Calculations on the gas-phase reaction MoO2Cl2 → MoOCl2 + O with rev-vdW-DF2//PBE0-D3(BJ) (remark: not checked against measurements) yield a ΔH_rxn at 298 K of 674.5 kJ/mol.
Calculations on the reaction WF4* → WF3* + F* (further dissociation; following WF6 → WF5* + F* and then WF5* → WF4* + F*; the grafted W is bonded to three Ru of the surface) on Ru(0001) surface, no adsorbates or surface termination groups (1.01 nm² surface cell) with RPBE//r2SCAN+rVV10 (remark: not checked against measurements) yield an Ea of 1.23 eV and a reverse activation energy of 0.11 eV.
With LAK, we obtain for rhombohedral Be17Hf2 (R-3m, #166) (at the r2SCAN equilibrium geometry) an a-axis ρ₀λ figure of merit in the constant-mean-free-path approximation of 18.2 ×10⁻¹⁶ Ω m², a (ρ₀λ)_c, constant mean free path of 18.3 ×10⁻¹⁶ Ω m² and a ρλ product (constant mean free path, from the direction-averaged conductivity) of 18.2 ×10⁻¹⁶ Ω m².
Calculations on the reaction SiOCH(CH2N(CH3)2)(CH3)* → dmap* + Si* on Ni(111) (dmap: 1-dimethylamino-2-propoxide) with rev-vdW-DF2 yield a stretched O-Si bond length in the TS geometry (bond breaking) of 2.35 Å, an abs(ν_imag) at the TS, rigid slab of 164 cm-1, a q_ads(TS), net Bader charge of 0.10 e and a zero-point energy correction to the forward activation energy of -0.06 eV.
Calculations on the H-loss channel forming Zr(O)H⁻ in DEA to gaseous Zr(O)H2 with ωB97M-V//ωB97X-D3(BJ) (remark: not checked against measurements) yield a thermochemical onset at 0 K of 1.86 eV.
With RPBE//rev-vdW-DF2, we obtain for the reaction Ti(CH3CH(CH3)O)4(g) + 2 SiH4(g) → TiSi2(s) + 4 CH3C(CH3)O(g) + 6 H2(g) (remark: this method missed its lab check, putting depositions too far uphill) a ΔE_rxn (electronic) of 4.39 eV, a ΔG at 200 °C with each gas at 1 bar of -1.10 eV, a ΔG at 300 °C with each gas at 1 bar of -2.07 eV and a ΔG at 400 °C with each gas at 1 bar of -3.05 eV.
Calculations on the Li_Ga defect in zinc blende gallium arsenide (F-43m, #216) with r2SCAN yield a distance between Li and its nearest neighbor As in the -2 charge state of 2.37 Å and a displacement of Li from the lattice site in charge state -2 of 0.12 Å.
With r2SCAN-D4/SMD//B3LYP-D4, we obtain for the oxidative attack of H2O2 on the Ga–P bond of the Ga(OH)2(H2O)–PH2 cluster model of GaP in water (stepwise oxidative pathway, 1 M etchant, 3 added explicit waters) (remark: this method missed its lab check; the metal has fewer neighbors than in many solids, so may react far more easily than its film; the metal may hold too few waters; ωB97M-V's barriers on metals are below measured ones) an activation free energy at 25 °C (largest rise from the reactants or any earlier minimum) of 66.4 kJ/mol and a base-10 logarithm of the per-bond Eyring rate in s⁻¹ at 25 °C and an etchant concentration of 1 mol L⁻¹ of 1.2.
Calculations on the gas-phase dissociative electron attachment e⁻ + AcOMe → CH3OC(O)CH2 + H⁻ (parent molecule: methyl acetate) with B2GP-PLYP-D3(BJ)//ωB97X-D3(BJ) (remark: not checked against measurements) yield a thermochemical onset at 0 K of 3.60 eV.
Calculations on S_C at the Si-core 30° Shockley partial in the basal plane of hexagonal silicon carbide (SiC) (P6_3mc, #186) (4H polytype, Burgers vector 1/3⟨1-100⟩, line along ⟨11-20⟩, glide plane (0001), core structure: glide set, with its core atoms paired along the line, one defect per 12.3 Å of line) with HSE06 on r2SCAN geometries (remark: not checked against measurements) yield a most stable charge state at the dislocation core with the Fermi level at mid-gap of 2 e, an equilibrium charge state q in the bulk for EF = E_VBM + Eg/2 of 2 e, a (+2/+1) transition level above the bulk valence band maximum for the defect at the dislocation core of 2.40 eV, a (+1/0) transition level above the bulk valence band maximum for the defect at the dislocation core of 2.78 eV, a charge transition level ε(+2/+1) in the bulk, relative to the VBM of 2.59 eV and a charge transition level ε(+1/0) in the bulk, relative to the VBM of 2.80 eV.
With r2SCAN+rVV10 on rescaled rev-vdW-DF2 geometries, we obtain for inward migration of atomic oxygen at the (100) surface of copper (O areal density 1.7 nm⁻², from the energetically preferred site in the top 2.15 Å to that 2.15–4.3 Å below the surface) a zero-point-exclusive overall barrier height of 0.34 eV.
Calculations on a Ga atom (bonded to 5 O at 1.88 to 1.98 Å) in amorphous In-Ga oxide (In:Ga = 1:5) (defect-free, quenched sample 1) with HSE06 on r2SCAN geometries (remark: such values missed their lab check; a learned potential made the glass) yield a ⁷¹Ga QCC (C_Q) of -16.9 MHz.